First-principles data

UH12C8O6 in P-1 by r2SCAN+rVV10 → hole density of states mass 5.2 m_e, effective density of valence states at 300 K 3e+20 per cm³, distance to the next valence band 0.19 eV
monoclinic SrLaMnSbO₆ in Pc by r2SCAN+U → electron mass (along b) 0.48 m_e, electron mass (at 15° from the normal to the ab plane) 0.57 m_e, electron mass (at 15° from a) 0.59 m_e
tetragonal yttrium ruthenium platinum germanide (Y₂RuPt₃Ge₄) in P4̄m2, 99Ru Mössbauer spectrum by r2SCAN → isomer shift against Ru metal (Ru) -0.52 mm/s, quadrupole coupling (Ru) -0.19 mm/s, field gradient Vzz (Ru) -2.44 ×10²¹ V/m², field gradient's asymmetry (Ru) 0.00
tetragonal Na₂SnTeS₄ in I4̄ by r2SCAN+rVV10 → distance to the next valence band 0.43 eV
tetragonal lanthanum scandium magnesium oxide (La₂ScMgO) in P4/mmm by r2SCAN → width of hyperbolic range 0.00 eV, mean interband ε2 from 800 to 2500 nm 29
orthorhombic RuI₂Br in Ama2 by r2SCAN+rVV10 → net moment 0.25 μB/atom
monoclinic strontium platinum indium oxide (Sr₂PtInO₆) in P2₁/c by r2SCAN → electrons per atom (filled shells, Pt 5d) 7.3, band centre from the Fermi level (filled shells, Pt 5d) -4.28 eV, electrons per atom (filled shells, In 5s) 0.5, band centre from the Fermi level (filled shells, In 5s) -6.09 eV, electrons per atom (filled shells, In 5p) 0.7, band centre from the Fermi level (filled shells, In 5p) -4.02 eV
Sc2InB2 in Cmmm by r2SCAN → electrons per atom (filled shells, B 2p) 2.6, band centre from the Fermi level (filled shells, B 2p) -3.57 eV
tetragonal calcium niobium oxide (CaNb₄O₆) in P4/mmm by r2SCAN → energy of formation -2.58 eV/atom
BaCa3Mg4 in P4/mmm by r2SCAN → mean Bader charge (Ba) 0.83 e, mean Bader charge (Ca) 1.19 e, mean Bader charge (Mg) -1.10 e
hexagonal CsGaSiO₄ in P6₃ by r2SCAN → quadrupole coupling size (Ga) 6.57 MHz, highest NQR line (Ga) 3.28 MHz, field gradient Vzz (Si) 0.22 ×10²¹ V/m², field gradient's asymmetry (Si) 0.00
Cd4SiSe6 in Cc by r2SCAN+rVV10 → energy above hull 0.0 meV/atom, cohesive energy 3.08 eV/atom, density 5.52 g/cm³; vs measured: density = 5.543 g/cm³ (monoclinic, calculated from X-ray cell)
RhAu2Zn in P4/mmm by r2SCAN (remark: metallic, and in good metals electrons carry most of the heat) → bulk over shear modulus 3.32, longitudinal sound speed 4.02 km/s, transverse sound speed 1.86 km/s, mean sound speed 2.10 km/s, Debye temperature 250 K, minimum lattice thermal conductivity 0.69 W/(m K)
rhombohedral Ca-Mg-Zn compound Ca₂Mg₄Zn in R3̄m by r2SCAN → nearest neighbours (Mg–Mg) 2.87 Å, nearest neighbours (Mg–Zn) 2.94 Å, nearest neighbours (Ca–Zn) 3.21 Å
monoclinic Co-Ni-Pt compound Co₂Ni₅Pt₄ in C2/m by r2SCAN with spin–orbit coupling → magnetic anisotropy constant 2.29 MJ/m³, magnetic anisotropy energy 0.29 meV per magnetic atom, magnetic anisotropy field 7.3 T, magnetic hardness parameter 2.16, bound on the energy product 123 kJ/m³, spin magnetisation 0.79 T
tetragonal Nb-Cr-Rh compound Nb₂CrRh in P4/mmm by r2SCAN → states at the Fermi level per eV per atom of its element (Nb 4d) 0.74, states at the Fermi level per eV per atom of its element (Cr 3d) 0.43, states at the Fermi level per eV per atom of its element (Rh 4d) 0.76